Calculated properties

Task: estimate the DFT-PBE result for PtIrSi₂ (space group P2₁/m, #11).
Answer: d_min(Ir–first shell) 2.409 Å and d_max from Ir to its first coordination shell 3.031 Å

Q: What does DFT-PBEsol give for CoIr₇Ti₄ (space group C2/m, #12)?
A: The d_min(Ir–first shell) is 2.399 Å and the d_max from Ir to its first coordination shell is 3.029 Å.

Task: estimate the DFT-PBE result for Ni₂PtIrSi₄ (space group Pm, #6).
Answer: d_min(Ir–first shell) 2.340 Å and d_max from Ir to its first coordination shell 2.855 Å